According to HSE06 ΔSCF, an O atom (bonded to 4 Zr at 2.04 to 2.30 Å; 2.4 Å from the defect's centre; 6.0 Å into the amorphous ZrO2 from the other interface) at an O vacancy (charge +1; spin moment 1 μB; 5.7 Å into the amorphous ZrO2 from the interface) in a stack of amorphous ZrO2 film on amorphous Al2O3 (remark: atoms' shifts narrowly missed their lab check; one small model of the interface; the mean of any spin-split line) has a defect-induced shift in the O 1s binding energy of the same atom of 0.45 eV.
According to r2SCAN ΔSCF, an O atom (neighbours Ga at 1.95 Å (which has 5 O), Ga at 2.01 Å (6 O), In at 2.07 Å (5 O), Ga at 2.26 Å (4 O); 2.57 Å from the defect) at interstitial H (charge -1; as H on metal; nearest metals Ga at 1.6 Å, In at 2.1 Å, Ga at 3.0 Å, Ga at 3.0 Å and Ga at 3.3 Å) in a-InGaO (In:Ga = 1:5) (remark: not checked against measurements; a learned potential made the glass; usually not the lowest form at this charge; without the cell's charged background, about 0.2 eV higher per unit of positive charge) has an O 1s chemical shift in binding energy, referenced to the average of all O sites in the defect-free film of -0.88 eV.